Computed values

Q: What does GGA-PBEsol give for HgAsP (space group R3m)?
A: The shear modulus (Hill average) is 13.65 GPa, the Young's modulus (Hill average) is 35.25 GPa, the elastic constant C11 is 93.18 GPa, the elastic constant C12 is 21.76 GPa, the elastic constant C13 is 13.59 GPa and the elastic constant C33 is 24.18 GPa.

Q: What does r²SCAN give for an Ag substitutional on Al in chalcopyrite copper aluminium diselenide (1 in every 8 substituted)?
A: The lattice constant a is 5.584 Å, the lattice constant c is 11.21 Å, the mean distance from the doped site to its 4 nearest neighbours is 2.569 Å and the change in volume per atom is 1.046 %.

Task: estimate the GGA-PBEsol result for Bi3InSe6(010) (space group No. 11) (film 4.1 angstroms in thickness).
Answer: mean distance to the nearest neighbour 2.677 Å, distance between the film's outermost nuclei 3.659 Å and shortest distance between two atoms 2.633 Å

Q: What does PBEsol+DMFT give for perovskite calcium ruthenium trioxide?
A: The largest lasting moment of a d shell in the paramagnet is 1.270 μB, the largest instantaneous moment of a d shell is 1.884 μB and the mass enhancement of the quasiparticles is 2.806.

Task: estimate the r²SCAN result for HfTaVC2(11-20) (space group No. 160) (film 4.7 angstroms in thickness).
Answer: mean distance to the nearest neighbour 2.037 Å, distance between the film's outermost nuclei 3.181 Å and shortest distance between two atoms 1.947 Å

Task: estimate the GGA-PBEsol result for a neutral Ge antisite on the Te site (next to 2 Ag, 1 Ge and 3 Sn) in ordered AgSn1.5Ge0.5Te3 (space group No. 2) (pure-element reservoirs, 36-atom supercell).
Answer: formation energy 1.2 eV

Q: What does HISS give for InGa2N2As (space group No. 44)?
A: The density of states within about 0.4 eV of the Fermi level is 0.055 states/eV per atom.

Q: What does HSE give for the (110) surface of Rb2CuCl2Br2 (space group Cmce) (9.8 Å film)?
A: The largest spin moment on one atom is 0.545 μB.